Calculated properties

a photovoltaic cell's simulation (drift-diffusion, with HSE06's gap and AMSET on r²SCAN's bands) gives ZB GaAs a PCE under a 450 nm laser of 31.0 %, a PV cell fill factor under monochromatic laser light at 450 nm of 84 %, an Isc per watt of incident laser power at 450 nm of 362 mA/W and an open-circuit voltage under 450 nm laser illumination of 1.02 V.
a photovoltaic cell's simulation (drift-diffusion, with HSE06's gap and AMSET on r²SCAN's bands) gives Bi6TiO16P2 (C2, No. 5) a PCE under a 450 nm laser of 0.00 %.
a photovoltaic cell's simulation (drift-diffusion, with HSE06's gap and AMSET on r²SCAN's bands) predicts that BiPbSe2Br (C2/m, No. 12) has a PCE under a 450 nm laser of 19.3 %, a PV cell fill factor under monochromatic laser light at 450 nm of 78 %, an Isc per watt of incident laser power at 450 nm of 363 mA/W and an open-circuit voltage under 450 nm laser illumination of 0.69 V.
a photovoltaic cell's simulation (drift-diffusion, with HSE06's gap and AMSET on r²SCAN's bands) gives chalcopyrite MgGeAs2 a PCE under a 450 nm laser of 38.45 %, a PV cell fill factor under monochromatic laser light at 450 nm of 86 %, an Isc per watt of incident laser power at 450 nm of 363 mA/W and an open-circuit voltage under 450 nm laser illumination of 1.24 V.